DFT results

Formula	Space group	Case	Functional	Be–As separation averaged over 3 neighbours of the defect's beryllium atom (64-site supercell, single-k-point sampling) [angstrom]
zinc-blende AlAs	F-43m	Be on Al's site next to a vacancy of As, charge -1, Cs symmetry	PBEsol at r²SCAN's lattice	2.215